RPBE on r2SCAN geometries predicts that Zr-site Ir in amorphous Ni$_{50}$Zr$_{50}$ (average over sites) (remark: the same calculation in r2SCAN missed its lab check; a learned potential made the glass; some hops differ from the host atom's; only 1 site gave a value; sites were chosen for an easy hop of the host's atom) has an activation energy of the vacancy hop relative to Zr's own (barrier difference less binding) of 0.85 eV.

r²SCAN predicts that low-density a-InGaZnO$_4$ (5.24 g/cm³) with interstitial H (H bound to Zn/In at 1.77/2.38 Å, q = 0, no O closer to H than the one at 2.29 Å) (remark: a learned potential made the glass) has a Bader charge of H of -0.18 e.

PBE0-D3(BJ)/SMD//B3LYP-D4 predicts that the aqueous cleavage of the Si-H bond of Si-H at a corner of a ten-atom cage cut from silicon and capped with H, as on a (111) face (a cluster model of silicon) by F⁻ (with 3 extra explicit water molecules and 1 M etchant, via an associative route) (remark: this method missed its lab check) has a Gibbs energy barrier at 25 °C (largest rise from the reactants or any minimum reached first) of 139.3 kJ/mol and a log10 of the Eyring rate per bond in s⁻¹ (25 °C, 1 mol/L of etchant) of -11.6.

ωB97M-V/SMD//B3LYP-D4 predicts that the first transition state in the aqueous cleavage of the Si-O bond of Si(OH)2-O in the ring Si(OH)2O(SiH2O)2 (a cluster model of strained SiO2) by acid hydrolysis with H3O⁺ (3 further explicit waters, etchant at 1 mol/L, associative path; at this point: Si-O forms) has a Si-O Wiberg bond order (bond to the leaving group) of 0.71, an intrinsic atomic orbital charge on the central Si of 1.91 e, an intrinsic atomic orbital charge on the leaving O of -1.01 e and a Si-O Wiberg bond order (forming bond) of 0.19.

r²SCAN gives antipolar orthorhombic (Pbca) HfO2 with Sc on 6.25% of the cation sites and compensating vacancies on 1.56% of the O sites (stress-free, one quasi-random Hf30Sc2O63 cell) (remark: not checked against measurements) a computed band gap (counting any defect levels) of 4.1 eV.

ωB97X-D3(BJ) gives gaseous SbCl3(OH2)⁻ (doublet, in loosely held pieces, anion of: aquatrichloroantimony) a shortest Sb-Cl distance of 2.376 Å and a Sb-O distance of 4.655 Å.

vdW-DF2 gives CO on H-covered Ru(0001) (θ_H = 1 ML, fcc hollows) (non-dissociative adsorption, θ = 0.99 nm⁻²) a shortest bond from adsorbate C to surface Ru of 1.89 Å.

r2SCAN molecular dynamics gives the recoil ejection of F from the surface of surface obtained by adding 3.4 HF units per nm² to clean Si(100) with p(2×2) dimer buckling (6.819 eV primary knock-on atom F in the topmost position, 1 F–Si bond to the slab, directed along the normal toward vacuum, 1.18 nm² cell, 0 K, one simulation) a rise of the F (at 6.76 fs) of 0.53 Å, a rise of the F (at 14.87 fs) of 1.06 Å, a rise of the F (at 23.87 fs) of 1.53 Å, a rise of the F (at 35.87 fs) of 2.02 Å, a rise of the F (at 50.87 fs) of 2.52 Å and a rise of the F (at 67.37 fs) of 3.00 Å.

ωB97X-D3(BJ) predicts that the encounter complex in the gas-phase protolytic reaction of TaI$_5$ with HCOOH yielding Ta(HCOO)I$_4$ and HI (calculated as a singlet) has an entropy at 298 K and 1 bar relative to the separated reactants of -159.8 J/(mol K) and a total Hirshfeld charge on the first reactant's atoms of -0.18 e.

CCSD(T)//ωB97X-D3(BJ) gives the appearance of Br⁺ from gaseous MoBr(CO)3 under electron impact (co-products: Mo(CO)3 + 2 e⁻) (remark: not checked against measurements) a thermochemical threshold energy at 0 K of 14.70 eV.

r2SCAN+rVV10 predicts that bis(ethylcyclopentadienyl)ruthenium adsorbed on a full inhibitor layer of butanethiol (bound by BuSH + OH* → C4H9S* + H2O; 5.7 per nm²), less one molecule per cell, on OH-covered wurtzite CoO(0001) (5.7 bridging OH/nm²) as a model for the native oxide on Co (simulation cell cross-section 1.40 nm²) (remark: not checked against measurements) has a molecular adsorption energy (negative if bound) of -0.61 eV.

harmonic transition-state theory on RPBE//rev-vdW-DF2 gives the reaction SiH3N(CH3)2* → N(CH3)2* + SiH3* on Si-terminated tetragonal MoSi2(112) precovered with 12.1 O per nm² (cell cross-section 1.24 nm^2) (remark: the layer has a lower arrangement that the search missed; the surface itself rearranges; may include a further rebuilding of the surface; any barrier to entering the layer is left out; may be too fast, as any rise to the separated fragments isn't counted) a log10 of the reaction probability per collision from the gas (300 °C, if the layer doesn't block it) of -17.4.

RPBE//rev-vdW-DF2 gives dissociation of adsorbed Ru(OH) into RuO* and H* on Al-terminated RuAl(100) (remark: this method puts whole depositions too far uphill) a reaction energy (each species adsorbed separately) of 0.29 eV.

B2GP-PLYP-D3(BJ)//ωB97X-D3(BJ) gives the ScH$_2$ + H⁻ channel of DEA to gaseous ScH$_3$ (remark: not checked against measurements) a thermochemical threshold energy at 0 K of 2.44 eV.

scalar-relativistic PBE0 predicts that a neutral Si atom interacting with a neutral Xe atom in vacuum (state: lowest found, energy reference: free atoms) (remark: not checked against measurements) has an interaction energy (1.2 Å apart) of 72.60 eV, an interaction energy (1.3 Å apart) of 51.39 eV, an interaction energy (1.4 Å apart) of 36.04 eV, an interaction energy (1.5 Å apart) of 25.03 eV, an interaction energy (1.6 Å apart) of 17.24 eV and an interaction energy (1.8 Å apart) of 8.001 eV.

r2SCAN+rVV10 predicts that an adsorbed Ir3 cluster on the basal plane of monolayer 1T-SnS$_2$ (most stable isomer identified, with any surface reaction) (remark: this method missed its lab check; it reacts with the surface, and a lower structure may well be missing; the program warned about an electronic state) has a binding energy per atom against isolated adatoms (positive if bound) of 0.89 eV, an energy per atom relative to the bulk metal of 1.01 eV and a binding energy per atom against free atoms (positive if bound) of 6.56 eV.